Simulation summary

- Ir2AgCu3Al2 in #160, ε_biax = +2% in the (0001) plane: TPSS DOS within ~0.2 eV of EF 0.430 states/eV per atom
- VRe in #11: HSE06 DOS within ~0.2 eV of EF 0.402 states/eV per atom, ⟨vF⟩ 6.444 10⁵ m/s
- ThSi2-type YSi2, ε_biax = +3.6% in the (001) plane: r2SCAN+D3(BJ) DOS within ~0.2 eV of EF 0.430 states/eV per atom, mean in-plane normal stress in the tension-positive convention 0.481 GPa
- Ti2WCr2Mo in #12, lattice fixed to that of Zr2WCr2Mo: PBEsol DOS within ~0.2 eV of EF 0.600 states/eV per atom